Simulation summary

L12 TiRh3, lutetium at the titanium position (Lu_Ti), doped with 12.5% lutetium
functional: r2SCAN+SOC
DOS near EF (about ±0.4 eV): 0.862 states/eV per atom

orthorhombic La2PdAs (space group Cmcm)
functional: PBEsol
DOS near EF (about ±0.4 eV): 0.584 states/eV per atom

rhombohedral Ti2VMoC4 (space group R3m), tungsten at the vanadium position (W_V), 1/4 substitution
functional: r2SCAN+rVV10
DOS near EF (about ±0.4 eV): 0.339 states/eV per atom

Ti5In6 (space group C2/m), V substituting for Ti (site 2 of 3), 1 in 15
functional: HSE06
DOS near EF (about ±0.4 eV): 0.370 states/eV per atom
electron spin polarization in an energy window around EF: -3.79 %
max. atomic spin moment ms: 2.759 μ_B

hexagonal Pt3In2 (space group P6_3/mmc), bismuth at the platinum position (Bi_Pt), 1/24 substitution
functional: optB88-vdW
DOS near EF (about ±0.4 eV): 0.292 states/eV per atom

trigonal Hf6VBi2 (space group P31m), cadmium at the bismuth position (Cd_Bi), 1/6 substitution
functional: PBEsol
DOS near EF (about ±0.4 eV): 0.800 states/eV per atom

hexagonal CaZn2Ga3 (space group P6/mmm)
functional: PBEsol
DOS near EF (about ±0.4 eV): 0.340 states/eV per atom

orthorhombic Ti3Mo13 (space group Amm2)
functional: HSE06
DOS near EF (about ±0.4 eV): 0.530 states/eV per atom